Computed values

Formula, Space group, System, Theory, Remark, Result
4H-silicon carbide, -, "oxygen in an interstitial position neighboring titanium substituting for silicon (O(i)–Ti(Si)), 4H polytype, charge +1, spin 1/2, on the quasi-cubic site of Si, about Cs symmetry, nucleus: Ti with 1 O at 1.93 Å and 5 C at 1.97 to 2.83 Å, part of the defect, 2.35 Å from the atom with the most spin", r2SCAN on HSE06 geometries, "transition-metal guests' couplings missed their lab check; much of the isotropic part may be the PAW potential's error; the orbital term is left out, and may be large; in a test radical the isotropic part was over 25% off the all-electron value", isotropic hyperfine parameter a for ⁴⁷Ti 10.5 MHz
monoclinic hafnia, P21/c, "tungsten substituting for hafnium neighboring silicon substituting for hafnium (WHf–SiHf), charge 0, spin 1, about C1 symmetry, nucleus: Hf with 7 O at 2.03 to 2.30 Å, 3.32 Å from the atom with the most spin", r2SCAN on HSE06 geometries, hardly checked against measurements for such a metal; the isotropic part lacks core polarization, A_iso(¹⁷⁷Hf) 9.74 MHz; ¹⁷⁷Hf anisotropic hyperfine parameter b (A∥ = a + 2b) 0.29 MHz
shorted metal/ferroelectric/metal capacitor with a tetragonal BaTiO3 (001) film (space group P4mm) between a SrO-ended SrRuO3(001) bottom contact and a Pt(001) top contact, -, "17 cation planes thick, ending in TiO2, cubic perovskite SrRuO3 and fcc Pt strained to fit the film, abrupt single-domain model, polarized away from the top interface, reached by spontaneous reversal from the opposite polarity, planes counted from the interface that the polarization points away from", r2SCAN+rVV10, not checked against measurements, DOS at the Fermi level in cation layer 13 0.00038 per eV per cation; DOS at the Fermi level in cation layer 14 2.9e-05 per eV per cation; DOS at the Fermi level in cation layer 15 0.0048 per eV per cation; DOS at the Fermi level in cation layer 16 0.0011 per eV per cation; DOS at the Fermi level in cation layer 17 0.067 per eV per cation
amorphous In-Zn mixed oxide with a molar In-to-Zn ratio of 5:1, -, "In atom (with a share of the trapped electrons; neighbours O at 2.14, 2.18, 2.23, 2.32 and 2.45 Å; nearest metal In at 3.03 Å; 2.69 Å from the defect) at interstitial H (charge -1; as a hydroxyl; nearest metals In at 2.6 Å, In at 2.7 Å, In at 2.7 Å, In at 3.0 Å and In at 3.1 Å)", HSE06 ΔSCF on r2SCAN geometries, "not checked against measurements; a learned potential made the glass; it may ionize in a larger cell; metals trap two of the electrons, and in HSE06 such forms are almost never as stable as charge +1; includes a lasting rearrangement of the glass; without the cell's charged background, about 0.2 eV higher per unit of positive charge", core-electron binding energy shift ΔCEBE of In 3d from the In mean in the defect-free film -0.65 eV
clean β-Si3N4(0001) surface, -, "surface N atom (bonded to 2 Si, and to Ti of the adsorbate; 0.3 Å below the adsorbate-free surface's top heavy atom; N-Si 1.70 to 1.75 Å, N-adsorbate Ti 2.13 Å; one of 2 alike) beside reacted Ti(NMe2)4 (split into C6H18N3Ti (on N and Si) and C2H6N (on Si)), areal coverage of 0.67 per square nanometer", r2SCAN ΔSCF on r2SCAN+rVV10 geometries, "its lab check passed, but had no case like this; the surface is metastable, as it has a lower form; other products may be lower", "N 1s core-level binding energy (CLBE, from the surface's pre-adsorption vacuum level, aligned to one measured peak) 402.12 eV; ΔEB(N 1s) relative to the substrate line -0.52 eV; N 1s CLS in the initial-state approximation, relative to the substrate peak -0.04 eV; final-state relaxation term in BE(N 1s) − BE(substrate N 1s) -0.48 eV"
"fluorinated α-Al2O3(1-102), with 8.2 terminal F and 8.2 bridging F per nm²", -, "recoil ejection of AlF from the surface, kick along the outward normal to the group AlF as a whole, which has 3 Al-O and 2 Al-F bonds to the surface and whose Al lies 1.57 Å below the highest atom, 1.22 nm² cell at 0 K, one trajectory after a recoil of 15.79 eV", r2SCAN molecular dynamics, -, ΔE_pot(t = 6.67 fs) 1.04 eV; ΔE_pot(t = 13.58 fs) 2.78 eV; ΔE_pot(t = 21.04 fs) 4.56 eV; ΔE_pot(t = 28.03 fs) 6.18 eV; ΔE_pot(t = 37.32 fs) 7.69 eV; ΔE_pot(t = 47.78 fs) 8.85 eV
tellurobismuthite (bismuth telluride), -, gadolinium substituting for bismuth (GdBi), DD-RSH-CAM, -, "shortest Gd–Te separation, defect charge 0 3.12 Å; displacement of Gd from the lattice site in charge state 0 0.15 Å"
transformation of SiF3(OAl(OH)2(H2O)) into SiF3(OH) and Al(OH)3(H2O) by reaction with H2O under aqueous conditions, -, "undissociated species, c = 1 mol/L, pure H2O as implicit solvent only", PBE0-D3(BJ)/SMD//B3LYP-D4, checked against only a few measurements, Gibbs free energy of reaction at 25 °C 28.1 kJ/mol
dimolybdenum carbide (Mo2C), Pbcn, iron in an interstitial position (Fe(i)), optB86b-vdW on r2SCAN geometries, not checked against measurements, Fe defect formation energy (reference: elemental bulk Fe) 3.52 eV
low-density a-InGaZnO4 (ρ = 4.75 g/cm³), -, "O vacancy with one H 3.6 Å away (charge 0; as H on metal; the missing O was bonded to 1 In, 2 Ga and 1 Zn; the metals nearest to the vacant site are Ga at 1.8 Å, Zn at 2.7 Å, Ga at 3.0 Å, Ga at 3.4 Å and Ga at 3.7 Å)", LAK on r2SCAN geometries, not checked against measurements; a learned potential made the glass; this form is never the stable one in HSE06, "RMS field spread σB of the whole In, Ga and H EPR hyperfine pattern about its center of gravity 173.9 mT; standard deviation of the full EPR spectrum due to In, Ga and H hyperfine splittings excluding the largest-contributing nucleus 3.3 mT; spin PR (fraction of the ~170-atom supercell) 0.017"
regular Si-Si bond with added H and OH near the interface of SiO2 on Si0.5Ge0.5(001) strained to Si, -, "1.6 Å deep in Si0.5Ge0.5, measured from interface 1", r²SCAN, one site in one model; its depth differs with its charge; this method missed its lab check, "O–H interatomic distance, q = 0 0.972 Å; ωe of the O-H stretch, charge state 0 3517 1/cm; anharmonic O–H stretching frequency, charge state 0 3246 1/cm; O-D stretch frequency in the harmonic approximation, charge state 0 2560 1/cm; anharmonic O-D stretch wavenumber at charge state 0 2417 1/cm"
H-covered AlN(0001) surface, -, "neutral B atom on Al's site, 3/4 ML H, 1.00 nm² supercell", RPBE//r2SCAN+rVV10, r2SCAN+rVV10 missed its lab check, "ΔE(5 → 1, covered site) for segregation between atomic layers (negative if favourable) -1.01 eV; segregation energy from the fifth atomic layer to a threefold top-layer site (negative if favourable) -1.36 eV; segregation energy E_seg in the third atomic layer relative to the fifth (negative if favourable) -0.20 eV"
reaction Pt(CH3)3(Cp)* → Pt(cyclo[CCHCHCHCH])(CH3)3* + H* on Si-terminated PtSi(011) (axes b < a < c) precovered with 3.8 N(CH3)2 per nm², -, supercell area of 1.58 nm², harmonic transition-state theory on RPBE//rev-vdW-DF2, "may be too fast, as any rise to the separated fragments isn't counted; the reactant is unbound in this method, so this means little", log10 k_fwd (s⁻¹) at 200 °C -9.3; log10 k_fwd (s⁻¹) at 300 °C -5.6; log10 k_fwd (s⁻¹) at 400 °C -3.0
wurtzite aluminum nitride, P63mc, "aluminum monovacancy neighboring carbon substituting for nitrogen (VAl–CN), total magnetization (μB): 0 for q = -2, 1 for q = -3, metastable minimum for q = -2", HSE06, the pair isn't bound at some charges; such energies were too low in their lab check, "vertical optical emission energy, conduction band to defect, charge -2 before capture 1.84 eV; E_abs for electron photoemission to the conduction band from q = -3 (vertical) 3.11 eV; classical (Franck-Condon) emission energy for radiative hole capture at charge -3 2.48 eV; optical ionization energy (vertical) for hole detrapping from charge -2 3.75 eV"
Ni at the Σ7 (321)[-111] symmetric tilt grain boundary in fcc Rh, -, "substituting for Rh 1.4 Å from the boundary plane, one solute atom per 0.81 nm²", r²SCAN, this method missed its lab check, energy of the segregated solute minus that of the solute on a substitutional site in bulk Rh -0.05 eV
amorphous SiO2 with 4.1 OH per nm², -, "band of the N-C stretch of CH2 bonded to C and N (mixed with the N-C stretch of CH3 bonded to N; 2 modes per cell) at the reacting site after the step O-H* + O-Hf(NEtMe)3* → (O)2Hf(NEtMe)2* + HNEtMe (earlier: Hf(NEtMe)4 binds at O-H and loses NEtMe as HNEtMe), 1.5 nm² cell", r2SCAN+rVV10, "such values missed their lab check in r2SCAN+rVV10; one small patch, and a learned potential made the glass; the product may have lower forms", intensity-weighted ⟨ν̃_harm⟩ 1170 1/cm